SrNi5P2 (space group Immm), (010) surface, 12.9 Å film | PBEsol | E_surf 1.64 J m⁻²
V2MoB4 (space group Immm), (100) surface, 4.5 Å film | PET-OMat-S (machine-learned potential) | E_surf 3.39 J m⁻²
Li2InSbSe4 (100) surface (space group I-4m2, #119), 8.4 Å thick film | r2SCAN | E_surf 0.28 J m⁻²
Hf4TiN5 (001) surface (space group I4/m, #87), 8.9 Å thick film | r²SCAN+SOC (remark: doubtful: it includes the strain energy of another functional's geometry) | E_surf 1.64 J m⁻²
Ba2SrPd (010) surface (space group Immm, #71), 12.1 Å thick film | PET-MAD-S 1.6 (machine-learned potential) | E_surf 0.39 J m⁻²
Sc2Zn3Al (space group P63/mmc), (10-10) surface, 4.5 Å film | MACE-MPA-0 (machine-learned potential) | E_surf 1.33 J m⁻²
Ag13In2 (space group P-1), (100) surface, 9.9 Å film | HSE06 (remark: doubtful: it includes the strain energy of another functional's geometry) | E_surf 0.92 J m⁻²
YTaN2O (110) surface (space group Pmc21, #26), 6.3 Å thick film | r2SCAN | E_surf 1.44 J m⁻²
Mn2HfWO8 (010) surface (space group Cmmm, #65), 10.5 Å thick film | r2SCAN (remark: not the ground state) | E_surf 0.35 J m⁻²
Nb3W4Mo (110) surface (space group P4mm, #99), 11.2 Å thick film | MACE-MPA-0 (machine-learned potential) | E_surf 2.70 J m⁻²
Zr4PtCu (100) surface (space group I422, #97), 13.3 Å thick film | r2SCAN | E_surf 1.90 J m⁻²
Pb4SnSe5 (100) surface (space group Immm, #71), 4.3 Å thick film | PET-OMat-S (machine-learned potential) | E_surf 0.17 J m⁻²
Mo3CoNi2Si3 (space group Imm2), (010) surface, 8.1 Å film | PET-OMat-S (machine-learned potential) | E_surf 1.73 J m⁻²
pyrite-type palladium dinitride (001) surface, 12.1 Å thick film | mBEEF (remark: doubtful: it includes the strain energy of another functional's geometry) | E_surf -1.91 J m⁻²
Ti2Au2C (space group R-3m), (11-20) surface, 10.6 Å film | HISS (remark: doubtful: it includes the strain energy of another functional's geometry) | E_surf 2.04 J m⁻²
InAuCuBi (space group P3m1), (11-20) surface, 6.5 Å film | r2SCAN | E_surf 0.71 J m⁻²
MgScAu2Si2 (11-20) surface (space group P-6m2, #187), 4.2 Å thick film | PET-OMat-S (machine-learned potential) | E_surf 1.15 J m⁻²
HfZr2TiN4 (110) surface (space group P4mm, #99), 4.5 Å thick film | PET-OMat-S (machine-learned potential) | E_surf 1.18 J m⁻²
SnBiSe3 (010) surface (space group P21/m, #11), 6.0 Å thick film | r2SCAN | E_surf 0.36 J m⁻²
Ta2Al3 (100) surface (space group Fdd2, #43), 6.8 Å thick film | HSE06 (remark: doubtful: it includes the strain energy of another functional's geometry) | E_surf 1.74 J m⁻²
BaAg (010) surface (space group Pnma, #62), 9.7 Å thick film | SOGGA (remark: doubtful: it includes the strain energy of another functional's geometry) | E_surf 0.55 J m⁻²
Mg2Zn3S5 (100) surface (space group I-4m2, #119), 3.9 Å thick film | HSE06 | E_surf 0.42 J m⁻²
Zr4TiIn3 (100) surface (space group I4/mmm, #139), 4.3 Å thick film | PET-OMAD-S (machine-learned potential) | E_surf 1.43 J m⁻²
Pt2Pd2Ni5 (100) surface (space group C2/m, #12), 5.2 Å thick film | MACE-MPA-0 (machine-learned potential) | E_surf 1.90 J m⁻²